Formula, Space group, Case, Theory, Extinction ratio of the wire grid at 236 nm [dB], Wire-grid transmittance T at λ = 236 nm [%]
BaPbTiNbO6, F-43m, "gap: HSE06, wavelength: 236, period: 94, width: 28, height: 143", "Meep, on r2SCAN", 47.7, 41